Calculated properties

CaPbHfTiO6 in I-4, #82, +2% equibiaxial strain in (110) | LDA | strain energy: 10.55 meV/atom | ⟨σ∥⟩ (tension positive): 6.682 GPa
hcp Co in P63/mmc, +1.6% biaxial strain in the (0001) plane | PBE (remark: doubtful) | strain energy: 7.924 meV/atom
Y2ScInN4 in P2/m, -1% biaxial strain in the (010) plane | PBEsol | strain energy: 3.243 meV/atom | ⟨σ∥⟩ (tension positive): -3.859 GPa
Au4CuAgSn6 in P3m1, +0.5% uniaxial strain along [0001] | PBEsol (remark: doubtful) | strain energy: 0.255 meV/atom
HfMoCN in P3m1, #156, ε_biax = -3% in the (0001) plane, all other strains zero | PET-OMat-S (machine-learned potential) | strain energy: 47.31 meV/atom | ⟨σ∥⟩ (tension positive): -23.76 GPa
AlGa3N2P2 in P3m1, +2.4% biaxial strain in the (0001) plane, other dimensions held | LDA (remark: doubtful: it includes the strain energy of another functional's geometry) | strain energy: 24.54 meV/atom
cubic lanthanum aluminate in Pm-3m, #221, +0.5% equibiaxial strain in (001) | PBE+D3(BJ) | strain energy: 0.591 meV/atom | ⟨σ∥⟩ (tension positive): 1.888 GPa
Ga4Te3Se in P3m1, +0.75% biaxial strain in the (0001) plane | PET-OMAD-S+D3(BJ) (machine-learned potential) | strain energy: 0.933 meV/atom | ⟨σ∥⟩ (tension positive): 0.728 GPa
Mg2SnSiO6 in R3, +1.2% uniaxial strain along [0001] | PBE+D3(BJ) | strain energy: 1.132 meV/atom | σ_uniaxial (tensile > 0): 2.936 GPa
CdHgS2 in Cm, #8, +1% axial strain along [100] at fixed cross-section | PBEsol | strain energy: 0.526 meV/atom | σ_uniaxial (tensile > 0): 0.856 GPa
InGaSTe in Pm, +2.4% biaxial strain in the (001) plane | PBE | strain energy: 3.697 meV/atom | ⟨σ∥⟩ (tension positive): 0.882 GPa
KInP2S7 in C2, #5, -1.5% equibiaxial strain in (001) | PBEsol | strain energy: 2.158 meV/atom | ⟨σ∥⟩ (tension positive): -0.912 GPa